* HfY₂GeO₇ (Cm), (010) slab, 4.6 Å thick layer: DFT-PBEsol theoretical smallest direct gap 3.338 eV